{"compound": "bixbyite indium sesquioxide", "system": "pair made of a Ti atom occupying an In lattice site and a N atom occupying an O lattice site (Ti_In–N_O), charge +1, spin 1/2, on the In site with 6 O at a mean 2.19 Å, about C1 symmetry, nucleus: In with 6 O at 2.11 to 2.27 Å, 4.18 Å from the atom with the most spin", "method": "DD-PBE0 on HSE06 geometries", "remark": "this charge is never the stable one; the isotropic part lacks core polarization", "¹¹⁵In isotropic hyperfine constant [MHz]": -14.4, "anisotropic ¹¹⁵In hyperfine interaction constant b (A∥ = a + 2b) [MHz]": 0.98}